First-principles data

DFT-HSE06 predicts that NaSrRhF6 (P312) ((0001)-plane biaxial strain: +2.4%, cell clamped out of plane) has a mean distance to the nearest neighbour of 2.083 Å, a shortest distance from Rh to its first shell of neighbours of 1.991 Å and a longest distance from Rh to its first shell of neighbours of 1.991 Å.